Simulation summary

Q: What does DFT (r2SCAN) give for a (11-1) slab of Ba2NdBiO6 (C2/m) (O-terminated, with NdBiO2 beneath and, on the other side, Ba2O-terminated, with O beneath)?
A: The mean surface energy is 0.94 J/m², the filled surface states above valence top is 0.28 eV, the empty surface states below conduction bottom is 0.86 eV and the mean tensile surface stress averaged over directions is 0.8 N/m.

Q: What does r²SCAN with HSE06 band edges give for S on the Te site (S_Te) in Cu3VTe3S (R3m) (defect formation energy minimized over growth conditions)?
A: The formation energy with Fermi level at valence band top (charge 0) is 0.14 eV.

Q: What does DFT (r2SCAN) give for a (110) slab of Ba4LaO5 (I4) (Ba-terminated, with O beneath)?
A: The tensile surface stress averaged over directions is 1.0 N/m.

Task: estimate the DFT (r2SCAN) result for a (001) slab of Ag2SiS3 (P2_1/c) (terminated by a half layer of Ag, with 2 S, Ag, S, 2 Si, S, Ag, 2 S, 2 Ag and 2 S beneath, from the bulk band edges).
Answer: ionization potential 5.65 eV

Task: estimate the DFT (r2SCAN) result for a random alloy of Ta0.5Nb1.5GaC (P63/mmc).
Answer: volume 14.4 Å³/atom

Q: What does r²SCAN+rVV10 give for a neutral Se vacancy (V_Se) in ordered CdTe0.5Se0.5 (P3m1) (Se-rich conditions)?
A: The unrelaxed formation energy is 3.87 eV and the change of net moment is 0.0 μB.

Task: estimate the PBE0 result for a complex of Ti incorporated on the Mg sublattice and a Mg vacancy (Ti_Mg–V_Mg) in rock-salt MgO.
Answer: binding energy (positive if they attract) (Ti_Mg(+2) + v_Mg(0) → Ti_Mg–v_Mg(+2)) 0.64 eV, binding energy (positive if they attract) (Ti_Mg(+2) + v_Mg(-1) → Ti_Mg–v_Mg(+1)) 1.33 eV, binding energy (positive if they attract) (Ti_Mg(+2) + v_Mg(-2) → Ti_Mg–v_Mg(0)) 1.97 eV, binding energy (positive if they attract) (Ti_Mg(+1) + v_Mg(-2) → Ti_Mg–v_Mg(-1)) 1.06 eV and binding energy (positive if they attract) (Ti_Mg(0) + v_Mg(-2) → Ti_Mg–v_Mg(-2)) 0.17 eV

Task: estimate the r²SCAN with HSE06 band edges result for O vacancy in calcium ferrite-type MgAl2O4 (Pnma) (site 4c at 0.09 0.25 0.57, in the growth that favours it most) (remark: further charges may be stable).
Answer: formation energy with Fermi level in mid gap 0.21 eV

Task: estimate the DFT (r2SCAN) result for a (31-2) slab of W3Al8 (C2/m) (W3Al8-terminated, with W3Al8 beneath).
Answer: surface energy 1.85 J/m2

Task: estimate the r²SCAN+rVV10 result for a (110) slab of Ag3TaTe2Se2 (Cmm2) (terminated by a half layer of Ag, with Te beneath, from the bulk band edges).
Answer: ionization potential 4.41 eV

Task: estimate the r²SCAN with HSE06 band edges result for Be incorporated on the B sublattice (Be_B) in Ba2(BO3)Br (P-3m1) (remark: further charges may be stable).
Answer: unpaired electrons (charge 0) 1 and unpaired electrons (charge -1) 0.00

Q: What does r²SCAN with HSE06 band edges give for Mo on Zn's site in zinc-blende ZnSe (F-43m)?
A: The zero phonon line (electron capture at charge +2) is 1.51 eV, the relaxation energy (electron capture at charge +2) is 0.35 eV, the mean phonon energy (electron capture at charge +2) is 20 meV, the lower bound on the Huang Rhys factor (electron capture at charge +2) is 17.2, the classical barrier to nonradiative capture (electron capture at charge +2) is 0.97 eV and the emission peak if radiative (electron capture at charge +2) is 1.16 eV.

Task: estimate the r²SCAN+U result for a (001) slab of Ba3MnSb2O9 (C2/c) (terminated by a half layer of Mn, with O beneath, from the bulk band edges).
Answer: ionization potential 3.80 eV

Task: estimate the r²SCAN+rVV10 with HSE06 band edges result for a Sn vacancy (V_Sn) in 2H-SnS2 (P-3m1) (remark: further charges may be stable).
Answer: transition level above valence band (+4/+2) 0.90 eV, transition level below conduction band (+4/+2) 1.42 eV, transition level above valence band (+2/0) 0.96 eV, transition level below conduction band (+2/0) 1.36 eV, transition level above valence band (0/-2) 2.09 eV and transition level below conduction band (0/-2) 0.23 eV

Task: estimate the r²SCAN+rVV10 with HSE06 band edges result for Si incorporated on the Al sublattice (Si_Al) in AgAlTeSe (I2_12_12_1) (defect formation energy minimized over growth conditions).
Answer: formation energy with Fermi level at valence band top (charge +1) -0.40 eV, formation energy with Fermi level at valence band top (charge 0) 1.42 eV and formation energy with Fermi level at valence band top (charge -1) 3.02 eV

Task: estimate the r²SCAN with HSE06 band edges result for Fe on Cu's site in CuAlTeSe (Cc) (in the growth that favours it most).
Answer: formation energy with Fermi level at valence band top (charge +2) 0.19 eV, formation energy with Fermi level at valence band top (charge +1) -0.01 eV, formation energy with Fermi level at valence band top (charge 0) 0.91 eV, formation energy with Fermi level at valence band top (charge -1) 3.56 eV and formation energy with Fermi level at valence band top (charge -2) 5.93 eV